Calculated properties

Mg4ZnCdS6 (C2/m), at 5 GPa / DFT (r2SCAN) / low-frequency dielectric constant: 18
rhombohedral KYS$_2$ (R$\bar{3}$m), biaxial ε$_∥$ = -1%, (11$\bar{2}$0) plane / DFT (r2SCAN) / low-frequency dielectric constant: 11
cubic Be$_4$Se$_3$O (P$\bar{4}$3m), uniaxial strain ε = +2% along [110] / DFT (r2SCAN) / low-frequency dielectric constant: 10
cubic ZnTiIrGa (F$\bar{4}$3m) / DFT-PBEsol (remark: doubtful) / low-frequency dielectric constant: 54
Al5P3As2 (C2) / DFT-PBEsol / low-frequency dielectric constant: 11
BAl2N3 (Cc), +2% biaxial strain in the (100) plane, other dimensions held / DFT-PBEsol / low-frequency dielectric constant: 10
chalcopyrite-type CuPN$_2$, uniaxial strain ε = -3.6% along [001] / DFT (r2SCAN) / low-frequency dielectric constant: 10
tetragonal CuAlI$_4$ (I$\bar{4}$) / N12 / low-frequency dielectric constant: 5